First-principles data

O-terminated TiN(111) with 1 ML O on the sites of the next N layer and H on 1/3 of the O atoms, bis(acetylacetonato)dioxomolybdenum adsorbed, supercell area of 1.62 nm² by rev-vdW-DF2//r2SCAN+rVV10 (remark: not checked against measurements; includes a rearrangement of the surface) → energy of molecular adsorption, with negative values meaning bound -1.31 eV
non-crystalline HfO2 with 6.7 surface OH groups per square nanometer, reaction Hf(NMe2)4 → HfC8H24N4(H)* (in which the surface's O-H bond parts, with what it took from the surface in brackets; Hf(NMe2)4 = tetrakis(dimethylamido)hafnium) at a full inhibitor layer of benzotriazole (bound by benzotriazole + OH* → C6H4N3* + H2O; 4.2 per nm²), supercell area of 1.19 nm² by r2SCAN+rVV10 (remark: one patch of a glass that a learned potential made; the inhibitors move aside, over an unknown barrier) → Bader charge of the reacting O atom at the transition state -1.33 e, Bader charge of the reacting H atom at the transition state 0.60 e, Bader charge of the reacting N atom at the transition state -1.23 e
a-SiO2 surface covered with fluorine at 4.1 atoms/nm², reaction MoOCl4 → MoOCl4* (with its Mo=O added across a bond of the surface's Si, which opens), supercell area of 1.45 nm² by HSE06-D3(BJ)//r2SCAN+rVV10 (remark: r2SCAN+rVV10 missed its lab check on barriers; a higher saddle may lie on the way; one patch of a glass that a learned potential made; the slab has a lower form) → barrier height measured from the adsorbed state 1.62 eV, energy of the transition state with respect to the separated reactants 0.74 eV
clean ruthenium (0001) surface, reaction HfCp(NMe2)3 → Hf(C5H5)(NMe2)2* + NMe2* (HfCp(NMe2)3 = (cyclopentadienyl)tris(dimethylamido)hafnium) at a full inhibitor layer of octylphosphonic acid (bound by OctPO3H2 → PC8H18O3* + ½ H2; 5.7 per nm²), less one molecule per cell,, supercell area of 1.57 nm² by optB88-vdW//r2SCAN+rVV10 (remark: not checked against measurements; a surface atom is drawn up, over an unknown barrier; from a constrained structure, not a true saddle; the reference layer relaxed to a lower form) → energy of the transition state with respect to the separated reactants 6.90 eV, barrier height measured from the adsorbed state 7.91 eV, change in transition-state energy on inhibition, inhibited minus uninhibited, most favourable site on each surface 8.61 eV
clean copper (111) surface, reaction CoCp(CO)2 → Co(CO)2* + C5H5* (CoCp(CO)2 = dicarbonyl(cyclopentadienyl)cobalt) at a full inhibitor layer of aniline (bound by aniline → C6H6N* + ½ H2; 5.4 per nm²), less one molecule per cell,, supercell area of 1.48 nm² by rev-vdW-DF2//r2SCAN+rVV10 (remark: not checked against measurements; from a constrained structure, not a true saddle; the inhibitors move aside, over an unknown barrier) → energy of the transition state with respect to the separated reactants 3.05 eV, barrier height measured from the adsorbed state 3.46 eV, change in transition-state energy on inhibition, inhibited minus uninhibited, most favourable site on each surface 3.34 eV
clean tungsten (110) surface, reaction MoO2(acac)2 → MoO(acac)2* + O* (MoO2(acac)2 = bis(acetylacetonato)dioxomolybdenum) at a full inhibitor layer of butanethiol (bound by BuSH → C4H9S* + ½ H2; 6.1 per nm²), less one molecule per cell,, supercell area of 1.48 nm² by r2SCAN+rVV10 (remark: the inhibitors move aside, over an unknown barrier; the reference layer relaxed to a lower form) → reacting Mo-O distance at the transition state 2.55 Å, reacting O-W distance at the transition state 1.99 Å
OH-terminated disordered RuO2 layer on Ru(0001) at 3.8 OH/nm², modelling native ruthenium oxide, reaction Mo(NtBu)2(NMe2)2 → C12H29MoN4* + H* (by C-H scission; Mo(NtBu)2(NMe2)2 = bis(tert-butylimido)bis(dimethylamido)molybdenum), 1.57 nm² supercell, gas pressure 10 Pa by transition-state theory on optB88-vdW//r2SCAN+rVV10 (remark: r2SCAN+rVV10 missed its lab check on sticking probabilities; includes a change of the surface's moments; its electronic state is in doubt; one patch of a glass that a learned potential made; with estimated vibrations) → common logarithm of the forward reaction rate coefficient (per second, from the adsorbed state) at 250 °C 2.8
clean c-TaN(100), distorted, reaction Hf(NMe2)4 → Hf(NMe2)3* + NMe2* (Hf(NMe2)4 = tetrakis(dimethylamido)hafnium) at a full inhibitor layer of ethanol (bound by EtOH → C2H5O* + ½ H2; 7.8 per nm²), less one molecule per cell,, 1.54 nm² supercell, gas pressure 10 Pa by transition-state theory on r2SCAN+rVV10 (remark: not checked against measurements; a structure isn't fully relaxed; from a constrained structure, not a true saddle; its electronic state is in doubt; the final products' energy is unknown; the ideal slab's distortion is peculiar to this cell; the inhibitors move aside, over an unknown barrier; with estimated vibrations) → log10(r_net / s⁻¹) per site at 150 °C, competing reactions neglected -45.2, log10(r_net / s⁻¹) per site at 250 °C, competing reactions neglected -37.9, log10(r_net / s⁻¹) per site at 350 °C, competing reactions neglected -32.9
H-passivated Si(100)-2×1 with each dimer atom bonded to one H, MoOCl4 adsorbed, supercell area of 1.18 nm² by transition-state theory on rev-vdW-DF2//r2SCAN+rVV10 (remark: not checked against measurements; an electron probably moves on adsorption) → E_a(molecular desorption, 250 °C) in the Arrhenius rate law 0.63 eV, log10 of the rate coefficient for molecular desorption in s⁻¹ at 150 °C 9.1, log10 of the rate coefficient for molecular desorption in s⁻¹ at 250 °C 10.5, log10 of the rate coefficient for molecular desorption in s⁻¹ at 350 °C 11.5, log10 of the rate coefficient for molecular desorption in s⁻¹ at 450 °C 12.2
hydroxylated wurtzite ZnO(0001), with 5.6 bridging OH per nm², reaction O-H* + Ru(EtCp)2 → O-Ru(EtCp)* + EtCpH (Ru(EtCp)2 = bis(ethylcyclopentadienyl)ruthenium), 1.08 nm² cell by rev-vdW-DF2//r2SCAN+rVV10 (remark: not checked against measurements; the polar slab has an unscreened field) → ΔE_r for forming the adsorbed products from the non-interacting reactants 0.49 eV, net reaction energy with reactants and products at infinite separation 1.38 eV, energy cost of desorbing the volatile by-product 0.89 eV
non-crystalline Al2O3 with 7.2 surface OH groups per square nanometer, trimethylindium adsorbed on a full inhibitor layer of (dimethylamino)trimethylsilane (bound by SiMe3(NMe2) + H* → SiC3H9* + C2H7N; 2.7 per nm²), less one molecule per cell,, supercell area of 1.11 nm² by transition-state theory on rev-vdW-DF2//r2SCAN+rVV10 (remark: not checked against measurements; one patch of a glass that a learned potential made; the slab has a lower form; with estimated vibrations) → E_a(molecular desorption, 250 °C) in the Arrhenius rate law 1.05 eV, log10 of the rate coefficient for molecular desorption in s⁻¹ at 150 °C 7.3, log10 of the rate coefficient for molecular desorption in s⁻¹ at 250 °C 9.8, log10 of the rate coefficient for molecular desorption in s⁻¹ at 350 °C 11.4
NH2/NH-terminated amorphous Si3N4 (4.3 NH2/nm², 4.3 NH/nm²), reaction N-H* + HfCp(NMe2)3 → N-Hf(C5H5)(NMe2)2* + HNMe2 (HfCp(NMe2)3 = (cyclopentadienyl)tris(dimethylamido)hafnium), 1.16 nm² supercell, gas pressure 10 Pa by transition-state theory on ωB97M-V//r2SCAN+rVV10 (remark: r2SCAN+rVV10 missed its lab check on sticking probabilities; a lower, reacted state exists; its edge-sharing tetrahedra may be unusually reactive; one patch of a glass that a learned potential made; the slab has a lower form) → Arrhenius activation energy of the surface reaction starting from the adsorbed state at 250 °C 0.58 eV, common logarithm of the forward reaction rate coefficient (per second, from the adsorbed state) at 250 °C 5.5, log k_b (base 10, backward reaction, s⁻¹) at 250 °C 8.2, log10 of the reaction probability per impingement at T = 250 °C -3.1